Calculated properties

Compound  Functional  Valence offset (film less substrate) [eV]  Conduction offset (film less substrate) [eV]
SiO₂(100) [P4₁2₁2]/InGaP₂(100) [zincblende (110)]  r²SCAN+rVV10 with HSE06 band edges  -3.19  2.58
ScAlN₂(010) [wurtzite (10-10)]/triclinic HfZrO₄(001) [baddeleyite (001)]  r²SCAN+rVV10 with HSE06 band edges  1.85  0.691
Hg₃S₂Cl₂(100)/TlBiTe₂(101̄4)  r²SCAN+rVV10 with HSE06 band edges  -1.74  1.14
MgSe₂(100)/KMgF₃(100)  r²SCAN+rVV10 with HSE06 band edges  4.54  -2.59
Pnma GeSe(001) on F-43m SiGe(110)  r²SCAN+rVV10 with HSE06 band edges  -0.305  0.0186
P4mm PbTiO3(100) on Pm-3m LaAlO3(110)  r²SCAN+rVV10 with HSE06 band edges  1.03  -0.982
CsAuCl₃(112)/Ta₃N₅(001)  r²SCAN+rVV10 with HSE06 band edges  0.216  -1.18
BaMg₂Sb₂(101̄1)/Te₂SO₇(010)  r²SCAN+rVV10 with HSE06 band edges  4.54  0.880